DFT results

r²SCAN+rVV10 gives a 6-atom Pd cluster on α-cristobalite SiO2(101) at 4.9 F nm⁻² (most stable three-dimensional or standing geometry) a shortest Pd-Pd distance within the cluster of 2.54 Å, a shortest distance to a surface O atom of 2.37 Å, a net Bader charge on the cluster of 0.10 e, a net Hirshfeld spin moment on the cluster of 2.1 μB and an adhesion energy against the free cluster frozen in this shape (positive if bound) of 1.08 eV. r²SCAN+rVV10 predicts that a 3-atom Pd cluster on bare Si(100), with buckled dimers (p(2×2)) (lowest flat-lying form) (remark: the flat form isn't level) has a shortest Pd-Pd distance within the cluster of 2.71 Å, a shortest distance to a surface Si atom of 2.34 Å, a net Bader charge on the cluster of -1.33 e, a net Hirshfeld spin moment on the cluster of 0.0 μB and an adhesion energy against the free cluster frozen in this shape (positive if bound) of 10.08 eV. DFT-PBEsol predicts that cluster of 6 Pd atoms on Rh(111) (most stable three-dimensional or standing geometry) has a shortest Pd-Pd distance within the cluster of 2.57 Å, a shortest distance to a surface Rh atom of 2.51 Å, a net Bader charge on the cluster of -0.25 e, a net Hirshfeld spin moment on the cluster of 0.0 μB and an adhesion energy against the free cluster frozen in this shape (positive if bound) of 12.20 eV.